Simulation summary

Calculations on the P_Si–V_Si pair in beta-carborundum (3C polytype, charge -1, spin 1, about Cs symmetry, nucleus: C with 3 Si at 1.82 to 1.83 Å, with the most spin, mean of 2 alike) with PBEsol on HSE06 geometries yield an isotropic ¹³C hyperfine coupling constant of 52.9 MHz, a ¹³C anisotropic hyperfine parameter b (A∥ = a + 2b) of 21.0 MHz and a net unpaired spin inside the atomic Voronoi polyhedron of 0.492 electrons.
Calculations on the S_C–S_C pair in cubic carbon (C) (#227) (charge -1, spin 1/2, about Cs symmetry, nucleus: C with 4 C at 1.43 to 1.60 Å and 1 S at 2.08 Å, 2.08 Å from the atom with the most spin) with r2SCAN on HSE06 geometries (remark: in a test radical the isotropic part was over 25% off the all-electron value) yield an isotropic ¹³C hyperfine coupling constant of 45.2 MHz and a ¹³C anisotropic hyperfine parameter b (A∥ = a + 2b) of 0.86 MHz.